First-principles data

| compound | space group | functional | remark | ω_max(Γ) [cm^-1] |
|---|---|---|---|---|
| MgSe₂Sn | P6₃mc | rVV10 | without LO-TO splitting | 292 |
| Ag₂BePbS₄ | I-4 | DFT (r2SCAN) | without LO-TO splitting | 505 |